DFT results

1. low-density non-crystalline InGaZnO$_4$ (mass density 5.24 g/cm³), Ga atom (neighbours O at 1.81, 1.83 and 1.85 Å; H at 1.64 Å; nearest metal Zn at 2.74 Å; 1.64 Å from the defect) at an O vacancy holding one H (charge -1; as H on metal; the missing O was bonded to 2 Ga and 1 Zn; nearest metals Ga at 1.8 Å, Ga at 1.9 Å, Zn at 2.4 Å, Zn at 3.1 Å and Zn at 3.3 Å): r²SCAN ΔSCF (remark: not checked against measurements; a learned potential made the glass; metals trap two of the electrons, and in HSE06 such forms are almost never as stable as charge +1; without the cell's charged background, about 0.2 eV higher per unit of positive charge) core-level Ga 2p binding-energy shift (relative to its element's mean in the defect-free film) 0.16 eV